DFT results

amorphous 10:1:1 indium-gallium-zinc oxide, Ga atom (with a share of the trapped electrons; neighbours O at 1.87, 1.88 and 1.89 Å; nearest metal In at 2.76 Å; 1.61 Å from the defect) at an O vacancy with one H 2.5 Å away (charge -1; as H on metal; the missing O was bonded to 2 In and 1 Ga; the metals nearest to the vacant site are In at 1.4 Å, Ga at 1.6 Å, In at 2.2 Å, In at 3.2 Å and In at 3.5 Å); r2SCAN meta-GGA (remark: not checked against measurements; a learned potential made the glass; metals trap two of the electrons, and in HSE06 such forms are almost never as stable as charge +1; without the cell's charged background, about 0.2 eV higher per unit of positive charge; with the core hole its sign may differ); initial-state Ga 1s binding-energy shift (relative to its element's mean in the defect-free film): 0.59 eV; initial-state Ga 1s binding-energy shift (relative to the same atom without the defect): 0.55 eV
unfunctionalized NiAl(110), ordered monolayer of the amine C6H7N (R-NH2 → RNH2*, R = phenyl); rev-vdW-DF2 (remark: this kind of calculation missed its lab check); packing density with the lowest energy per molecule (out of 3.46 and 4.33): 3.46 molecules/nm²